| Compound | Space group | System | Functional | WF [eV] |
|---|---|---|---|---|
| Bi$_{2}$TiZr$_{6}$ | P$\bar{6}$2m | (10$\bar{1}$0) slab, top layer Zr, then Bi | r²SCAN | 3.59 |
| Zr4AlC2 | Cmcm | (001) surface, ending in half a plane of ZrAl over Zr | r²SCAN | 3.57 |
| L21 GaHfCo$_{2}$ | - | (100) slab, top layer 2 Co, then HfGa | r²SCAN | 4.30 |
| Mg$_{2}$Sr$_{6}$N | Fm$\bar{3}$m | (110) slab, top layer 2 Sr, then Sr$_{2}$Mg$_{2}$N | r²SCAN | 2.83 |
| Ga$_{2}$InBa$_{5}$ | I4/mcm | (112) slab, top layer 2 Ba, then Ba | r²SCAN | 2.10 |
| PdPt3Cu2 | P-3m1 | (10-11) surface, ending in half a plane of Pt over PdCu2 | r²SCAN | 5.16 |
| Ga$_{2}$Co$_{2}$Ge | P$\bar{3}$m1 | (10$\bar{1}$0) slab, top layer half a plane of Ge, then CoGa | r²SCAN | 4.68 |
| Ga2VO4 | Imma | (101) surface, ending in Ga over 4 O | r²SCAN | 3.80 |